Simulation summary

[HSE06-D3//r²SCAN+rVV10] H₂O₂ adsorbed on bare rutile-phase SnO₂(110), coverage 0.78 per nm², reacted: split into O2H (on Sn) and H (on O), 1 O-H bond opened (remark: depends on the slab's thickness; other products may be lower): E_ads for reactive adsorption from the gas phase (negative if exothermic) = -2.03 eV
[HSE06-D3//r²SCAN+rVV10] CF₃ adsorbed at the hydroxylated (001) surface of anatase TiO₂, with a terminal OH density of 4.7 nm⁻², coverage 0.78 per nm², reacted: split into COF2 (with O from the surface, unbound) and F (on Ti), 1 C-F bond opened (remark: not checked against measurements; electrons probably enter the slab's conduction band, so it's sensitive to the cell and method; the real surface's reconstruction is left out; other products may be lower): E_ads for reactive adsorption from the gas phase (negative if exothermic) = -2.02 eV
[vdW-DF2] TaCl₅(ads) on clean Ti(0001), coverage 0.84 per nm², reacted: split into TaCl3 (on Ti) and 2 × Cl (on Ti), 2 Ta-Cl bonds opened (remark: the same calculation in r2SCAN+rVV10 missed its lab check; other products may be lower): E_ads for reactive adsorption from the gas phase (negative if exothermic) = -5.90 eV
[rev-vdW-DF2//r²SCAN+rVV10] GeCl₄/m-HfO₂(-111) (clean surface), coverage 0.76 per nm², reacted: split into GeCl3 (on Hf and O) and Cl (on Hf), 1 Ge-Cl bond opened (remark: not checked against measurements; other products may be lower): E_ads for reactive adsorption from the gas phase (negative if exothermic) = -2.07 eV